Computed values

We ran LAK on r2SCAN geometries on a Zn atom (bonded to 4 O; 3.43 Å from the defect) at interstitial H (charge +1; as a hydroxyl; nearest metals Zn at 2.2 Å, Ga at 2.3 Å, Zn at 2.4 Å, Zn at 2.6 Å and Ga at 2.6 Å) in a-GaZnO (Ga:Zn = 1:1) (remark: such values missed their lab check; a learned potential made the glass) and found that its zinc-67 quadrupolar coupling C_Q is -18.7 MHz. We ran HSE06 on r2SCAN geometries on a Zn atom (bonded to 4 O; 3.85 Å from the defect) at an O vacancy (charge 0; the missing O was bonded to 4 Zn; nearest metals Zn at 1.6 Å, Zn at 1.7 Å, Zn at 1.9 Å, Zn at 2.4 Å and Zn at 3.1 Å) in a-GaZnO (Ga:Zn = 1:5) (remark: such values missed their lab check; a learned potential made the glass) and found that its zinc-67 quadrupolar coupling C_Q is -14.2 MHz.